DFT results

Within GGA-PBEsol, Ni substituting for Au in A15 V3Au (space group Pm-3n) (1 in 8) is found to have a mean density of states in a window of roughly ±0.4 eV centred on EF of 1.367 states/eV per atom, a spin polarisation near the Fermi level of 2.50 % and a maximum local spin moment of 0.099 μB.
Within GGA-PBE, a phosphorus substitutional on arsenic (P_As) in NiAgSrAs2 (space group No. 119) (under +2% of biaxial strain in the (001) plane, 10% P) is found to have a mean density of states in a window of roughly ±0.4 eV centred on EF of 0.466 states/eV per atom.
A boron substitutional on silicon (B_Si) (next to 1 C) in CSi3 (space group No. 156) (1 in 27) was studied in GFN1-xTB (tight binding), where its mean density of states in a window of roughly ±0.4 eV centred on EF equals 0.115 states/eV per atom.
Within GGA-PBE, a boron substitutional on carbon (B_C) (site 1 of 3) in Si2CGe (space group No. 8) (16.7% B) is found to have a mean density of states in a window of roughly ±0.4 eV centred on EF of 0.119 states/eV per atom.
β-titanium(III) chloride (space group No. 193) was studied in GGA-PBE (remark: doubtful), where its mean density of states in a window of roughly ±0.4 eV centred on EF equals 0.462 states/eV per atom.
A neutral vacant vanadium site (Va_V) in SnVO4 (space group No. 65) (24-atom cell) was studied in LAK (remark: doubtful), where its mean density of states in a window of roughly ±0.4 eV centred on EF equals 0.023 states/eV per atom.
Zn substituting for Ga in ScGaSb2 (space group R-3m) (14.3% Zn) was studied in revPBE, where its mean density of states in a window of roughly ±0.4 eV centred on EF equals 0.644 states/eV per atom.
Within r²SCAN, a neutral silicon-on-aluminum antisite (Si_Al) in NbAlCSi (space group No. 160) (28-atom cell) is found to have a mean density of states in a window of roughly ±0.4 eV centred on EF of 0.262 states/eV per atom.
A neutral native indium interstitial (In_i) in In3AsSb2 (space group No. 164) (24-atom cell) was studied in GGA-PBEsol, where its mean density of states in a window of roughly ±0.4 eV centred on EF equals 0.366 states/eV per atom.
Nb6InPb (space group Pm-3) was studied in r²SCAN, where its mean density of states in a window of roughly ±0.4 eV centred on EF equals 1.187 states/eV per atom, its maximum phonon frequency at Γ (simulation cell) equals 195.2 cm-1 and its energy of mixing ΔE_mix (reference states: Nb3Pb and Nb3In, both in space group Pm-3n) equals 2.323 meV/atom.
Within SCAN, a neutral nickel-on-silicon antisite (Ni_Si) in NiCo3Si8 (space group No. 221) (24-atom cell) is found to have a mean density of states in a window of roughly ±0.4 eV centred on EF of 0.368 states/eV per atom.
ZrAl3 (zirconium trialuminide) (space group No. 12) was studied in r²SCAN, where its mean density of states in a window of roughly ±0.4 eV centred on EF equals 0.252 states/eV per atom.
Ni3Al4 (space group P-1) was studied in GGA-PBE, where its mean density of states in a window of roughly ±0.4 eV centred on EF equals 0.503 states/eV per atom.
A neutral Al-on-Ru antisite in RuCuAl4 (space group R-3m) (24-atom cell) was studied in GGA-PBEsol, where its mean density of states in a window of roughly ±0.4 eV centred on EF equals 0.401 states/eV per atom.
Co6VTiN2 (space group No. 225) was studied in GGA-PBEsol, where its mean density of states in a window of roughly ±0.4 eV centred on EF equals 1.066 states/eV per atom, its spin polarisation near the Fermi level equals 10.30 %, its maximum local spin moment equals 1.448 μB and its energy of mixing ΔE_mix (reference states: VCo3N and TiCo3N, both in space group Pm-3m) equals -1.808 meV/atom.
A germanium substitutional on tin (Ge_Sn) in SnFe3 (space group No. 194) (1 in 6) was studied in r²SCAN+rVV10, where its mean density of states in a window of roughly ±0.4 eV centred on EF equals 0.516 states/eV per atom, its spin polarisation near the Fermi level equals -24.75 %, its total magnetic moment per cell equals 45.05 μB and its maximum local spin moment equals 2.617 μB.